First-principles data

Calculations on BiCm3O3 (space group C2/m) with DFT (r2SCAN) yield a maximum spin moment within an atomic sphere of 6.35 Bohr magnetons. With DFT (r2SCAN), we obtain for Y3IrCu3 (space group C2/m) a color coordinate L* of 79, a redness (a*) of 0.00, a b* value of 5 and a C* value in CIELAB color space of 5. With DFT (r2SCAN), we obtain for RaHfTeO6 (space group P-31c) an in-plane electron effective mass m*ab of 0.47 m₀ and an electron m* (∥ c) of 1.3 m₀. With r2SCAN+U, we obtain for MgV2O2(BO3) (space group Pbam) a CBM effective mass of 5.70 m₀. With DFT (r2SCAN), we obtain for LaPtGaSi (space group Cmcm) a bulk elastic modulus of 110 GPa. Calculations on YSc2In (space group I-4m2) with DFT (r2SCAN) yield a maximum ρλ over the transport axes of 42.6 ×10⁻¹⁶ Ω m² and a spin polarization of the current of -4 %. Calculations on Hg3MnO2F6 (space group P-3m1) with r2SCAN with spin–orbit coupling yield a magnetocrystalline anisotropy K of -0.039 MJ/m³ and a magnetocrystalline anisotropy energy of -0.046 meV per magnetic atom. With hybrid DFT (HSE06), we obtain for C6H8Cl2F3N3 (space group Cmcm) a calculated bandgap of 3.61 eV. With DFT (r2SCAN), we obtain for HfNiRuAl (space group F-43m) an unscreened free-carrier plasma energy ħω_p of 4.36 eV, a ħω of the lowest plasmon of 16.00 eV, a solar absorptance of an opaque sample of 50 %, a visible transmittance T_vis at a film thickness of 10 nm of 32 % and a mean imaginary part of the interband dielectric function from 800 to 2500 nm of 26. Calculations on FeCu3Al6 (space group P3m1) with DFT (r2SCAN) yield a formation energy per atom of -0.23 eV/atom. With DFT (r2SCAN), we obtain for La3Ni4Sb4 (space group Immm) a formation energy per atom of -0.85 eV/atom. Calculations on Mn3Cm2Sb3O14 (space group C2/m) with r2SCAN+U yield a closest Sb–O contact distance of 1.92 angstrom, a closest Mn–O contact distance of 1.95 angstrom and a shortest Cm–O bond length of 2.34 angstrom. With DFT (r2SCAN), we obtain for Hf3Ta2Ge3 (space group P63/mcm) a mean Hf Bader volume of 16.4 Å³, a mean Ta Bader volume of 16.0 Å³ and a mean Ge Bader volume of 20.9 Å³. With DFT (r2SCAN), we obtain for V3CrGa2C2 (space group P3m1) an average net Bader charge per V atom of 1.22 e, an average net Bader charge per Cr atom of 0.98 e, an average net Bader charge per Ga atom of -0.58 e and an average net Bader charge per C atom of -1.73 e. With DFT (r2SCAN), we obtain for V2CrCo3Ga2 (space group Pn-3m) a formation energy per atom of -0.25 eV/atom. Calculations on Y5AuTe4 (space group I4/m) with r2SCAN+rVV10 yield a dip position in the reflection spectrum of 470 nm and a reflectivity at the dip of 25 %.